Computed values

LiAgGa2S4 in I-4 was studied in HSEsol, where its calculated band gap Eg equals 3.20 eV.
Within PBE, rubidium manganese nitride (RbMnN2) in Fd-3m is found to have a volume per atom of 16.2 A^3/atom.
CrVO3F in Amm2 was studied in PBE+U, where its volume per atom equals 10.9 A^3/atom.
Tl5O2I in P21/m was studied in r2SCAN+rVV10, where its ΔEf equals -0.66 eV per atom.
LiY3As2Se2 in R-3m was studied in HSE06, where its volume per atom equals 23.9 A^3/atom.
Within r2SCAN+U, Na3MnScO3F2 in P3m1 is found to have an energy gain ΔE of the lowest spin order identified, collinear or noncollinear, vs. the candidate's own order of 14.9 meV per magnetic atom, an energy lowering due to spin noncollinearity with the structure frozen of 19.3 meV per magnetic atom, an angle between the nearest non-collinear spins of 120 °, an energy gain of noncollinear order over the lowest collinear state of 14.9 meV per magnetic atom, an E(lowest coplanar or collinear) − E(noncoplanar) of 0.0 meV per magnetic atom and a stabilisation of the most favourable collinear or non-collinear magnetic structure with respect to FM of 166 meV per magnetic atom.
sodium zirconium tungsten nitride (Na2ZrWN4) in I-4 was studied in derived from G0W0 with the Bethe-Salpeter equation (from r2SCAN), where its calculated absolute difference between the optical band gap and 3.9 eV equals 0.51 eV.
Al2Ge2O5(OH)4 in P1 was studied in r2SCAN+rVV10, where its magnetic moment per atom equals 0.00 μB per atom.
Li6CoAl3 intermetallic in Pmm2 was studied in PBE, where its crystallographic density Dx equals 1.90 g/cc, its energy relative to competing phases equals 42 meV per atom, its cohesive energy (E_coh) equals 2.68 eV per atom and its density of states at the Fermi level equals 0.40 per eV per atom.
Within r2SCAN+rVV10, Cs2CaMgBi2 in P-4m2 is found to have a ΔEf of -0.78 eV per atom.
cesium manganese chloride (Cs2Mn3Cl12) in P-4m2 was studied in PBE, where its crystallographic density Dx equals 2.61 g/cc, its energy relative to competing phases equals 100 meV per atom, its cohesive energy (E_coh) equals 2.96 eV per atom and its density of states at the Fermi level equals 0.21 per eV per atom.
Within PBEsol, PmMgAg2 intermetallic in Fm-3m is found to have a ΔEf of -0.29 eV per atom.
Within HSE06, Na2HfCl6 in P21/c is found to have a calculated band gap Eg of 5.50 eV.
As measured, TiO2 (phase not stated) has a band gap of 3.0 eV (298 K). Within r2SCANh, baddeleyite-type TiO2 in P21/c is found to have a calculated band gap Eg of 3.58 eV.
Within PBE, CaPd3O4 in Pm-3n is found to have a ΔEf of -1.17 eV per atom.
strontium iron oxide (SrFeO3) in R3m was studied in r²SCAN, where its ΔEf equals -2.24 eV per atom.
Within r²SCAN, lanthanum manganese gallium oxide (La3Mn2Ga3O12) in R3 is found to have a ΔEf of -2.70 eV per atom.
PbSb(BF4)F6 in P1 was studied in r2SCAN+rVV10, where its magnetic moment per atom equals 0.00 μB per atom.
Within r2SCAN+U, lanthanum cobalt oxide (LaCoO2) in R-3m is found to have a ΔEf of -2.50 eV per atom.
Within r²SCAN, Ca4MgSe3F4 in R-3m is found to have a crystallographic density Dx of 3.67 g/cc, an energy relative to competing phases of 92 meV per atom and a cohesive energy (E_coh) of 4.85 eV per atom.
sodium calcium molybdenum sulfide (Na4CaMo2S6) in C2/m was studied in r²SCAN, where its ΔEf equals -1.24 eV per atom.
Within r2SCAN+U, with Eu²⁺ and U = 5 eV, CaEuOTe in P4/nmm is found to have a lowest empty 4f level in r2SCAN+U of 9.7 eV and an uppermost filled 4f level position calculated with r2SCAN + Hubbard U of -0.6 eV.
Within r²SCAN, lithium neodymium osmium oxide (LiNd2OsO6) in P21/c is found to have a volume per atom of 12.2 A^3/atom.
Within r2SCAN+rVV10, Sc2O2S in P63/mmc is found to have a magnetic moment per atom of 0.00 μB per atom.